Calculated properties

| Compound | Symmetry | Case | Functional | Remark | Result |
|---|---|---|---|---|---|
| low-density a-InGaZnO4 model with ρ = 4.75 g·cm⁻³ | - | O atom (bonded to 2 Ga and 1 Zn at 1.83 to 2.05 Å), non-defective cell, melt-quench realization 6 | DFT-r2SCAN | such values missed their lab check; a learned potential made the glass | ¹⁷O QCC (C_Q) 4.95 MHz; electric field gradient asymmetry parameter 0.56 |
| loss of one H atom from adsorbed CH3NC(CH3)NCH2O to the Cu(111) surface, leaving CH3NC(CH3)NCHO* and H* | - | - | RPBE//rev-vdW-DF2 | not checked against measurements | ΔE_rxn (species adsorbed separately) -0.48 eV |
| Ag impurity at the bcc Mo Σ9 (221)[1-10] symmetric tilt GB | - | with 1.12 solute atoms per square nanometre | DFT-PBEsol | the same calculation in r2SCAN missed its lab check | impurity segregation energy at its preferred segregation site, relative to its preferred site in bulk molybdenum (negative if bound) -1.06 eV |
| O-site Cl in amorphous In-Zn mixed oxide ([In]:[Zn] = 1:5) | - | O site originally coordinated by four Zn atoms at 1.94, 1.94, 2.03 and 2.14 Å | HISS | a learned potential made the glass; not checked against measurements; one site in one model; includes a lasting rearrangement of the glass | transition level ε(1+/1-) measured down from the CBM -0.95 eV |
| amorphous SiO2 surface with OH at an areal density of 4.1 nm⁻² | - | surface O atom (bonded to Si, and to Si of the adsorbate; 0.4 Å below the adsorbate-free surface's top heavy atom) beside the adsorbed product of the step O-H* + Si(nPr)Cl3 → O-SiCl3* + C3H8, adsorbate coverage of 0.69 per nm² | r2SCAN ΔSCF on r2SCAN+rVV10 geometries | its lab check passed, but had no case like this; one small patch, and a learned potential made the glass; the surface is metastable, as it has a lower form; the product may have lower forms | O 1s BE (vs. E_vac of the adsorbate-free surface, one-point calibration to experiment) 538.54 eV; O 1s chemical shift referenced to the substrate's own O 1s line 0.34 eV; initial-state component of the O 1s binding energy shift with respect to the substrate line 0.32 eV; screening component of the substrate-referenced oxygen 1s binding-energy shift 0.02 eV |
| amorphous In-Ga-Zn oxide (In:Ga:Zn = 2:3:1) | - | O atom (neighbours Ga at 1.84 Å (which has 3 O), Ga at 1.88 Å (4 O), In at 2.48 Å (6 O); 3.01 Å from the defect) at an O vacancy (charge +1; the missing O was bonded to 1 In and 2 Ga; nearest metals Ga at 1.8 Å, In at 2.3 Å, Ga at 2.6 Å, Ga at 3.4 Å and Ga at 3.8 Å) | LAK on r2SCAN geometries | a learned potential made the glass; this form is never the stable one in HSE06 | N_s↑ − N_s↓ in the atom's PAW sphere 0.005 electrons; α minus β p-electron population in the atom's PAW sphere 0.067 electrons |
| clean NiSi(010) slab (Miller indices referred to the Pnma cell with b shortest) | - | N atom (in N2; bonded to N) of reacted N2O (split into N2 (on Ni) and O (on Si)), adsorbate coverage of 0.89 per nm² | r2SCAN ΔSCF on r2SCAN+rVV10 geometries | its lab check passed, but had no case like this; the thin slab distorts; the surface is metastable, as it has a lower form; other products may be lower | binding energy E_b of the nitrogen 1s level with respect to the Fermi energy after calibration to one experimental line 399.29 eV |
| aqueous-phase [Cu(NO2)(H2O)5]+ | - | octahedral, doublet, ligand bound by 1 N; ligand, in any protonation state: nitrite | ωB97M-V/SMD//B3LYP-D4 with 12 explicit outer waters | - | net IAO charge on the outer-sphere waters 0.39 e |
| phosphorus at the [1-10] tilt Σ11 (113) symmetric coincidence-site-lattice grain boundary in FCC Ir | - | X_Ir substitutional at the GB, distance to GB plane 1.3 Å, one X atom per 0.86 nm² | DFT-r2SCAN | this method missed its lab check | E_seg vs. substitutional solute in bulk Ir (E_seg < 0: segregation favored) -0.98 eV |
| amorphous carbon-doped silicon oxide (SiCOH) with a methyl/Si molar ratio of one third (represented by Si30C10O55H30) | - | one N2 molecule | r2SCAN on r2SCAN+rVV10 geometries | not checked against measurements; the glass is a bond-switching model; in some cells a structure isn't fully relaxed | solution energy E_sol at the lowest-energy site (gas-phase reference, negative = bound, median over 5 simulation cells) -0.05 eV |
| pair of neutral Mn and Re atoms in vacuum | - | classical trajectories on the repulsive branch of the lowest potential curve found, at the stated c.m. energy | scalar-relativistic PBE0 | not checked against measurements | momentum-transport cross section for collisions at 100 eV 3.86 Å²; momentum-transport cross section for collisions at 300 eV 2.58 Å²; momentum-transport cross section for collisions at 1000 eV 1.53 Å²; momentum-transport cross section for collisions at 3000 eV 0.848 Å² |
| pair of neutral Ge and Tl atoms in vacuum | - | ΔE = E_pair − ΣE_atom, lowest electronic state identified | scalar-relativistic r2SCAN | not checked against measurements | interaction energy ΔE_int at 0.35 Å 8949.8 eV; interaction energy ΔE_int at 0.4 Å 6165.6 eV; interaction energy ΔE_int at 0.45 Å 4361.0 eV; interaction energy ΔE_int at 0.5 Å 3115.8 eV; interaction energy ΔE_int at 0.6 Å 1644.6 eV; interaction energy ΔE_int at 0.7 Å 935.0 eV |
| SiH adlayer on Si-terminated MnP-type RhSi(011) (b < a < c) | - | surface cell area 1.58 nm² | rev-vdW-DF2 | not checked against measurements | integral formation energy per adsorbate at 13.3 nm⁻², SiH4(g)/H2(g) references -0.35 eV |
| wurtzite GaN | P63mc | S on N's site | DFT-r2SCAN | - | sulfur Bader net charge at a total defect charge of +1 -1.05 e |
| clean ruthenium (0001) surface | - | reaction Hf(NMe2)4 → Hf(NMe2)3* + NMe2* (Hf(NMe2)4 = tetrakis(dimethylamido)hafnium) at a full inhibitor layer of benzenethiol (bound by PhSH → C6H5* + S* + ½ H2; 1.9 per nm²), A = 1.57 nm², P = 10 Pa | transition-state theory on rev-vdW-DF2//r2SCAN+rVV10 | not checked against measurements; an unconfirmed saddle; the inhibitors move aside, over an unknown barrier; the product can fall back, so it assumes a further step that takes 1 s; with estimated vibrations | log10(r_net / s⁻¹) per site at 150 °C, competing reactions neglected -25.5; log10(r_net / s⁻¹) per site at 250 °C, competing reactions neglected -22.6; log10(r_net / s⁻¹) per site at 350 °C, competing reactions neglected -22.1 |
| AlP | F-43m | As on Al's site at the intrinsic stacking fault on (111), charge 0 | HSE06 on r2SCAN geometries (VASP) | not checked against measurements | ΔE_seg (site adjacent to the fault plane, nearest position, negative = segregation favored) -0.139 eV |
| [Pt(OH)2(H2O)2] species in an aqueous medium | - | square planar, S = 0 | ωB97M-V/SMD//B3LYP-D4 with no outer waters | - | q_IAO(Pt) 0.84 e; mean IAO fragment charge per aquo ligand 0.18 e; mean IAO partial charge on the OH ligands -0.60 e; q_IAO(most positive H) 0.446 e |
| O3 adsorbed on bare GaAs(110) | - | coverage 0.74 per nm², reacted: split into O2 (on As and Ga) and O (on Ga), 1 O-O bond opened | RPBE-D3//r2SCAN+rVV10 | the same calculation in r2SCAN+rVV10 missed its lab check; other products may be lower | reactive adsorption energy relative to the gas-phase molecule (negative = exothermic) -4.17 eV |
| adsorbed CNH2 on Si-terminated Mo5Si3(110) | - | - | optB88-vdW//rev-vdW-DF2 | the same calculation in rev-vdW-DF2 missed its lab check | formation energy w.r.t. CH4(g) + NH3(g) + H2(g) 0.85 eV |
| aqueous conversion of [Hf(SO4)2(H2O)4] (dodecahedral, singlet, ligand bound by 4 sulfuryl O) to [Hf(SO4)2(H2O)6] (square antiprismatic, singlet, ligand bound by 2 sulfuryl O) | - | balanced by liquid water; ligand, in any protonation state: sulfate | r2SCAN-D4/SMD//B3LYP-D4 with no outer waters | not checked against measurements | ΔG° at 25 °C 17.3 kJ mol⁻¹ |
| a-Al2O3 slab with 7.2 surface OH per nm² | - | reaction SiMe2(nOct)(NMe2) → SiMe2(nOct)* + NMe2* (SiMe2(nOct)(NMe2) = (dimethylamino)dimethyl(octyl)silane), 2.22 nm² supercell | optB88-vdW//r2SCAN+rVV10 | not checked against measurements; one patch of a glass that a learned potential made; other bonds change too; the slab has a lower form | reaction energy before product desorption, relative to the separated reactants -1.16 eV |
| dissociation of adsorbed Ti(NH3)F3 into adsorbed Ti(NH2)F3 and H on the N/Ti-terminated TiN(100) surface | - | - | harmonic transition-state theory on r2SCAN+rVV10//rev-vdW-DF2 | the same calculation in rev-vdW-DF2 missed its lab check on barriers | log10 of the forward rate coefficient in s⁻¹ at 200 °C 7.7; log10 of the forward rate coefficient in s⁻¹ at 300 °C 8.3; log10 of the forward rate coefficient in s⁻¹ at 400 °C 8.8; lg(k_rev/s⁻¹) at 300 °C, site-normalised, unit coverages -0.2 |
| product complex (PC) for the ligand exchange InF3(g) + SiH2Cl2(g) → InClF2(g) + SiH2ClF(g) | - | singlet state | r2SCAN-D4//ωB97X-D3(BJ) | not checked against measurements | relative enthalpy at 298 K (vs. separated reactants) -168.6 kJ mol⁻¹ |
| the reaction Al(CH3)Br* → Al(CH3)* + Br* on Al-terminated Al3Ta(110) | - | - | RPBE//rev-vdW-DF2 | this method puts whole depositions too far uphill | ΔE_rxn (species adsorbed separately) 0.32 eV |
| B-doped layered hexagonal AlN (8.33% of cation sites, layers held flat) | - | Al44B4N48 SQS supercell, one configuration, coherent with wurtzite (0001) at 0% biaxial strain | r2SCAN+rVV10 | not checked against measurements | relative energy with respect to the wurtzite film 399.9 meV per formula unit |
| 2H-WSe2 | #194 | Cu substitutional on W (Cu_W) | r2SCAN+rVV10 with HSE06 band edges | less sure for a partly filled d or f shell; a charge may not be stable; this method missed its lab check | transition level ε(1+/0) measured from the VBM 0.07 eV; transition level ε(1+/0) measured down from the CBM 1.44 eV |
| 4H-SiC(0001), with one H on each top Si atom, after adsorbing 6.1 HCl per nm² | - | reaction HCl(g) → HCl(surface, split or whole), 0.98 nm² surface cell | HSE06//r2SCAN+rVV10 | r2SCAN+rVV10 missed its lab check on metals; a rebuilt layer, which a real surface needn't reach; on the hexagonally stacked one of this polytype's two terraces | integral reaction energy at this coverage, averaged from zero coverage -0.25 eV; avg. reaction energy, initial coverage 4.1 nm⁻², final coverage as stated 0.02 eV |
| monoclinic HfO2 | P21/c | interstitial H, charge +1 | DFT-r2SCAN | - | QTAIM charge of a single O atom 3.1 Å away from the defect centre -1.29 e; QTAIM charge of a single O atom 3.7 Å away from the defect centre -1.35 e; QTAIM charge of a single O atom 4.2 Å away from the defect centre -1.34 e; QTAIM charge of a single O atom 4.6 Å away from the defect centre -1.34 e |
| Si(111) surface with each topmost Si atom bonded to one H atom | - | etch step (*Si)GeBr3 + H2O(g) → *SiH + GeBr3(OH)(g) (H2O breaking the last Ge-Si back bond), 1.15 nm² surface cell | HSE06-D3(BJ)//r2SCAN+rVV10 | its k-points omit Γ, so the gap may be too wide | calculated band gap of the thin slab before the reaction step, including surface states 1.85 eV; slab HOMO energy vs. vacuum before the reaction step -5.91 eV; vacuum-referenced lowest unoccupied eigenvalue of the slab prior to the step -4.06 eV; calculated E_gap (thin slab, incl. surface states, TS) 1.03 eV; calculated E_LUMO − E_HOMO of the reacted thin slab (surface states counted, any gas product removed) 1.85 eV; E_HOMO − E_vac of the slab (after the step, any gaseous product desorbed) -5.27 eV |
| Cl on the Ti sublattice at the (113) twin in C54 TiSi2 | - | solute loading 1.4 atoms nm⁻², a the shortest axis, c the longest | DFT-PBEsol | not checked against measurements | segregation energy from the same sort of site in bulk TiSi2 (negative if bound) at the most stable site -2.83 eV |
| a-InGaZnO (In:Ga:Zn = 1:3:2) | - | O atom (neighbours Ga at 1.82 Å (which has 4 O), Zn at 1.94 Å (4 O), Zn at 1.98 Å (4 O); 2.89 Å from the defect) at an O vacancy (charge +2; the missing O was bonded to 3 Ga; nearest metals Ga at 2.3 Å, Ga at 2.6 Å, Ga at 2.8 Å, Ga at 2.8 Å and Zn at 2.9 Å) | HSE06 ΔSCF on r2SCAN geometries | not checked against measurements; a learned potential made the glass; without the cell's charged background, about 0.2 eV higher per unit of positive charge | O 1s XPS binding energy shift vs. the mean over O atoms in the defect-free film 0.14 eV |
| Al,Ta-codoped polar orthorhombic Hf0.5Zr0.5O2 (Pca2₁) with 6.25% Al and 6.25% Ta on the cation sites | - | cell and ions relaxed to zero stress, single Hf14Zr14Al2Ta2O64 SQS cell, single-domain state, 1 along the long axis, 3 along P measured from the fluorite phase | DFT-PBEsol | not checked against measurements | piezoelectric tensor component d33 -2.2 pm/V; piezoelectric tensor component d31 -5.3 pm/V; piezoelectric tensor component d32 -2.1 pm/V; piezoelectric tensor component d15 -5.1 pm/V; piezoelectric tensor component d24 9.9 pm/V; effective piezoelectric coefficient d33,f of a clamped film along c -4.27 pm/V |